First-principles data

* rhombohedral GeSb₂Se₂Te₂ (R3m, no. 160), sheet, 2 layers thick: HSE06 hybrid DFT (remark: doubtful: the step to a band edge, which was taken from another method's bands, may not hold here) work function 6.27 eV
* orthorhombic Ag₃Sn (1 0 0), film 7.2 angstroms in thickness: DFT-LDA work function 4.78 eV
* monoclinic FeTeS (0 1 0) (P2₁/c, no. 14), film 8.9 angstroms in thickness: DFT (PBE) (remark: doubtful) work function 4.63 eV
* rhombohedral Si₂CGe (112̄0) (R3m, no. 160), film 8.4 angstroms in thickness: RPBE work function 4.21 eV